First-principles data

With r2SCAN+U, we obtain for vanadyl molybdate [P1̄] an E_f of -2.13 eV per atom.

Calculations on β-Gd₂B₄O₉ with r²SCAN yield a 5d orbital population per Gd atom (occupied states) of 1.1, a mean energy of the filled gadolinium 5d states measured from the valence band edge of -2.82 eV, a 4f orbital population per Gd atom (occupied states) of 7.1, a mean energy of the filled gadolinium 4f states measured from the valence band edge of -2.43 eV, a 2p orbital population per B atom (occupied states) of 1.0 and a mean energy of the filled boron 2p states measured from the valence band edge of -5.34 eV.